Computed values

[r²SCAN] Ba₂OsN₂ in I4/mmm, tetragonal: K0 = 64 GPa